Computed values

compound  space group  functional  n_∞  ε_inf  n at 589 nm  double refraction at long wavelengths  birefringence at 589 nm  Abbe number
NbNaK2OF5  I4mm  r2SCAN shifted to the HSE06 gap  1.51  2.28  1.52  0.110  0.117  63